DFT (r2SCAN) gives monoclinic SbB₃O₆(201̄) (No. 5) (remark: may be polar) a surface energy of 0.8 J/m2.